near-interface oxygen vacancy in a-SiO2/a-InGaZnO4, structural model 2, interface 1, depth 2.9 Å into a-SiO2, 2 silicon neighbors / HSE (remark: one site in one model; a metastable level; the defect moves or rebonds away from this site; includes a wider rearrangement of the stack; not converged with the cell's size; this method missed its lab check; includes rebonding) / vertical charge transition level above the VBM of amorphous InGaZnO4 (charge +1 → +2): 0.54 eV / configuration-coordinate difference ΔQ between the +2 and +1 charge states: 7.8 amu^½ Å